Calculations on Ba2Pd4SnBi3 in P-4m2 with r2SCAN+rVV10 yield a 5p-projected electron count per Ba site in the occupied bands of 6.0, a barycentre of the filled part of the Ba 5p band referenced to the Fermi energy of -13.58 eV, a 4d-projected electron count per Pd site in the occupied bands of 9.4, a barycentre of the filled part of the Pd 4d band referenced to the Fermi energy of -3.00 eV, a 5s-projected electron count per Sn site in the occupied bands of 1.6 and a barycentre of the filled part of the Sn 5s band referenced to the Fermi energy of -7.21 eV.
With r²SCAN, we obtain for CrFe2As6 in P2/m a 3d-projected electron count per Cr site in the occupied bands of 5.0, a barycentre of the filled part of the Cr 3d band referenced to the Fermi energy of -1.89 eV, a 3d-projected electron count per Fe site in the occupied bands of 7.0, a barycentre of the filled part of the Fe 3d band referenced to the Fermi energy of -1.74 eV, a 4s-projected electron count per As site in the occupied bands of 1.7 and a barycentre of the filled part of the As 4s band referenced to the Fermi energy of -10.97 eV.
With r²SCAN, we obtain for K2CaSi2O5(CO3) in P6322 a 3p-projected electron count per K site in the occupied bands of 6.0, an occupied K 3p band center relative to the valence band maximum of -11.97 eV, a 3p-projected electron count per Si site in the occupied bands of 0.9, an occupied Si 3p band center relative to the valence band maximum of -5.58 eV, a 2p-projected electron count per C site in the occupied bands of 1.4 and an occupied C 2p band center relative to the valence band maximum of -5.80 eV.
Calculations on YMg2Si2 in P4/mmm with r²SCAN yield a 4d-projected electron count per Y site in the occupied bands of 2.3, a barycentre of the filled part of the Y 4d band referenced to the Fermi energy of -2.44 eV, a 3p-projected electron count per Si site in the occupied bands of 3.6 and a barycentre of the filled part of the Si 3p band referenced to the Fermi energy of -3.21 eV.
With r2SCAN+rVV10, we obtain for C8H12CuN6O6 in P-1 a 2p-projected electron count per N site in the occupied bands of 3.5, an occupied N 2p band center relative to the valence band maximum of -5.00 eV, a 1s-projected electron count per H site in the occupied bands of 0.5 and an occupied H 1s band center relative to the valence band maximum of -6.66 eV.
With r²SCAN, we obtain for Sc2TiAuN in P4/mmm a 3d-projected electron count per Sc site in the occupied bands of 1.8, a barycentre of the filled part of the Sc 3d band referenced to the Fermi energy of -2.18 eV, a 3d-projected electron count per Ti site in the occupied bands of 2.7, a barycentre of the filled part of the Ti 3d band referenced to the Fermi energy of -1.75 eV, a 5d-projected electron count per Au site in the occupied bands of 9.5 and a barycentre of the filled part of the Au 5d band referenced to the Fermi energy of -4.74 eV.
With r2SCAN+rVV10, we obtain for Rb2GeAs2 in Ibam a 4p-projected electron count per Rb site in the occupied bands of 6.0, an occupied Rb 4p band center relative to the valence band maximum of -11.95 eV, a 4s-projected electron count per Ge site in the occupied bands of 1.3, an occupied Ge 4s band center relative to the valence band maximum of -9.06 eV, a 4p-projected electron count per Ge site in the occupied bands of 2.5 and a 4s-projected electron count per As site in the occupied bands of 1.7.
With r²SCAN, we obtain for NaH3F4 in R-3c a 1s-projected electron count per H site in the occupied bands of 0.3, an occupied H 1s band center relative to the valence band maximum of -5.05 eV, a 2p-projected electron count per F site in the occupied bands of 5.6 and an occupied F 2p band center relative to the valence band maximum of -1.50 eV.
Calculations on Pd8Bi2Te in C2/m with r²SCAN yield a 4d-projected electron count per Pd site in the occupied bands of 9.4, a barycentre of the filled part of the Pd 4d band referenced to the Fermi energy of -2.71 eV, a 6s-projected electron count per Bi site in the occupied bands of 1.7, a barycentre of the filled part of the Bi 6s band referenced to the Fermi energy of -11.24 eV, a 6p-projected electron count per Bi site in the occupied bands of 3.1 and a barycentre of the filled part of the Bi 6p band referenced to the Fermi energy of -3.97 eV.
Calculations on CsCrOsO6 in P312 with r²SCAN yield a 5p-projected electron count per Cs site in the occupied bands of 5.9, an occupied Cs 5p band center relative to the valence band maximum of -7.07 eV, a 3d-projected electron count per Cr site in the occupied bands of 4.0, an occupied Cr 3d band center relative to the valence band maximum of -2.71 eV, a 5d-projected electron count per Os site in the occupied bands of 4.8 and an occupied Os 5d band center relative to the valence band maximum of -6.44 eV.
Calculations on Zr2GeSiTe2 in P-4m2 with r2SCAN+rVV10 yield a 4d-projected electron count per Zr site in the occupied bands of 3.1, a barycentre of the filled part of the Zr 4d band referenced to the Fermi energy of -2.70 eV, a 4s-projected electron count per Ge site in the occupied bands of 1.3, a barycentre of the filled part of the Ge 4s band referenced to the Fermi energy of -8.89 eV, a 4p-projected electron count per Ge site in the occupied bands of 2.8 and a 3p-projected electron count per Si site in the occupied bands of 2.8.
Calculations on Rh3PdSn2 in Cmmm with r²SCAN yield a 4d-projected electron count per Rh site in the occupied bands of 8.5, a barycentre of the filled part of the Rh 4d band referenced to the Fermi energy of -2.39 eV, a 4d-projected electron count per Pd site in the occupied bands of 9.3, a barycentre of the filled part of the Pd 4d band referenced to the Fermi energy of -2.90 eV, a 5s-projected electron count per Sn site in the occupied bands of 1.3 and a barycentre of the filled part of the Sn 5s band referenced to the Fermi energy of -8.49 eV.
With r2SCAN+rVV10, we obtain for Cu(C4H4N2)(SCN) in P21 a 1s-projected electron count per H site in the occupied bands of 0.6, an occupied H 1s band center relative to the valence band maximum of -7.36 eV, a 3p-projected electron count per S site in the occupied bands of 4.4 and an occupied S 3p band center relative to the valence band maximum of -4.23 eV.
With r²SCAN, we obtain for Hf5CoSn3 in P63/mcm a 5p-projected electron count per Sn site in the occupied bands of 3.0 and a barycentre of the filled part of the Sn 5p band referenced to the Fermi energy of -3.04 eV.
Calculations on Ti5WIn2 in I4/mmm with r²SCAN yield a 3d-projected electron count per Ti site in the occupied bands of 2.9, a barycentre of the filled part of the Ti 3d band referenced to the Fermi energy of -1.34 eV, a 5d-projected electron count per W site in the occupied bands of 5.2, a barycentre of the filled part of the W 5d band referenced to the Fermi energy of -1.68 eV, a 5s-projected electron count per In site in the occupied bands of 1.2 and a barycentre of the filled part of the In 5s band referenced to the Fermi energy of -6.11 eV.
Calculations on YMgAg6 in C2/m with r²SCAN yield a 4d-projected electron count per Y site in the occupied bands of 2.3, a barycentre of the filled part of the Y 4d band referenced to the Fermi energy of -2.40 eV, a 4d-projected electron count per Ag site in the occupied bands of 9.8 and a barycentre of the filled part of the Ag 4d band referenced to the Fermi energy of -5.05 eV.